Simulation summary

| Compound | Space group | Case | Functional | Remark | Result |
|---|---|---|---|---|---|
| Hf2Co4Ga3 | C2/m | (010) surface, 8.6 Å film | HSE06 | doubtful | WF 4.20 eV |
| monoclinic MgCd5Zn6S9Se3 | Cm, #8 | far pair | HSE06 | - | calculated largest energy gap near the Fermi level 1.795 eV; calculated energy separation between the highest filled and lowest empty states 1.795 eV |
| tetragonal Sr2Pd3CuZn4 | P-4m2, #115 | Au atom occupying a Zn lattice site (Au_Zn) (site 3 of 3), 25% Au | vdW-DF-cx | - | electronic DOS in a window of about ±0.4 eV centered on the Fermi energy 0.338 states/eV per atom |
| hexagonal LaRuIn | P-62m, #189 | (10-10) slab, 12.9 Å film | r2SCAN | - | ⟨d_NN⟩ 2.720 Å; film thickness measured between the outermost atomic centers 12.11 Å; closest atom–atom distance 2.508 Å |
| tetragonal HfNbZn2 | P4/mmm, #123 | Ti atom occupying a Hf lattice site (Ti_Hf), 1 in 8 | r2SCAN+SOC | doubtful: it includes the strain energy of another functional's geometry | substitution energy -0.07 eV |
| monoclinic WSnS2Te2 | Cm, #8 | - | r2SCAN+rVV10 | - | electronic DOS in a window of about ±0.2 eV centered on the Fermi energy 0.327 states/eV per atom |
| RbGeF2Cl | P21/m | (010) surface, 15.0 Å film | optB88-vdW | - | EA 2.37 eV |
| Pt4Cu3Sn | I4/mmm | (100) surface, 8.0 Å film | r2SCAN | doubtful | electronic DOS in a window of about ±0.2 eV centered on the Fermi energy 0.445 states/eV per atom |
| triclinic BaRh2F12 | P-1, #2 | - | rVV10 | - | maximum local spin moment 0.988 μ_B |
| orthorhombic Zr3SiN | Cmcm, #63 | (100) slab, 6.9 Å film | r2SCAN | - | ⟨d_NN⟩ 2.297 Å; film thickness measured between the outermost atomic centers 5.308 Å; closest atom–atom distance 2.146 Å |
| trirutile-type magnesium tantalate | - | Sn atom occupying a Ta lattice site (Sn_Ta), 1 in 8 | vdW-DF3-opt2 | doubtful: it includes the strain energy of another functional's geometry | substitution energy 6.72 eV |
| rhombohedral Pt2AgSn4 | R-3m, #166 | neutral Ag antisite on the Pt site (Ag_Pt), 28-atom cell | PBEsol | - | electronic DOS in a window of about ±0.4 eV centered on the Fermi energy 0.366 states/eV per atom |
| Ca2Au4SO7 | P1 | close pair | r2SCAN | - | pair binding energy (negative = bound) -0.461 eV |
| monoclinic Ag2Ga4As2SeS3 | C2, #5 | - | PBEsol | - | mass per unit volume 5.126 g cm⁻³; ⟨d_NN⟩ 2.383 Å; lattice parameter a 5.508 Å; b 17.50 Å; unit-cell edge length c 5.509 Å; angle between the a and c axes of the conventional cell 90.55 ° |
| InSeO3F | P21/m | - | TM | - | direction-averaged hole mass m_h (harmonic mean) 1.560 m₀ |
| rhombohedral BaSrPtGe | R3m, #160 | (11-20) slab, 6.6 Å film | HSE12s | doubtful: it includes the strain energy of another functional's geometry | surface energy 0.60 J m-2 |
| monoclinic PbSn5Se6 | C2/m, #12 | - | mBEEF | - | V/N 27.6 A^3/atom |
| monoclinic ZnCdW2Se8 | P2, #3 | - | PBEsol | - | electronic DOS in a window of about ±0.4 eV centered on the Fermi energy 0.425 states/eV per atom; ZnWSe4–CdWSe4 mixing energy (Pnc2 endmembers as reference) 3.432 meV atom⁻¹ |
| rhombohedral CuFeSb | R-3m, #166 | Pd atom occupying a Cu lattice site (Pd_Cu) (6-fold site), 1 in 8 | SOGGA | - | electronic DOS in a window of about ±0.4 eV centered on the Fermi energy 0.817 states/eV per atom; spin polarization near the Fermi level -41.36 %; net magnetic moment of the simulation cell (spin only) 13.78 μ_B; maximum local spin moment 1.999 μ_B |
| In4GaP4As | I-4m2 | (100) surface, 4.1 Å film | HISS+SOC | - | calculated E_g (direct) 2.255 eV |
| Ti2Cr2C3N | R-3m | - | SevenNet-l3i5 (machine-learned potential) | - | G_VRH 105.0 GPa; VRH-averaged elastic modulus E 278.3 GPa; elastic stiffness coefficient c11 435.5 GPa; elastic stiffness coefficient c12 229.1 GPa; elastic stiffness coefficient c13 195.4 GPa; elastic stiffness coefficient c33 324.7 GPa |
| monoclinic Ge8SSe7 | Pm, #6 | Br atom occupying a Se lattice site (Br_Se) (site 3 of 5), 1 in 14 | r2SCAN+rVV10 | - | lattice parameter a 4.493 Å; b 7.517 Å; unit-cell edge length c 10.98 Å; mean distance between the dopant and its 3 nearest neighbours 2.901 Å; per-atom volume change ΔV/V_0 -0.749 % |
| tetragonal TaNb2Ge2 | P4/mbm, #127 | (100) slab, 3.4 Å film | r2SCAN+SOC | - | electronic DOS in a window of about ±0.2 eV centered on the Fermi energy 0.926 states/eV per atom |
| cubic Rb2PdF6 | Fm-3m, #225 | (111) slab, 14.8 Å film | HSE06 | - | ⟨d_NN⟩ 2.157 Å; film thickness measured between the outermost atomic centers 12.27 Å; closest atom–atom distance 1.900 Å |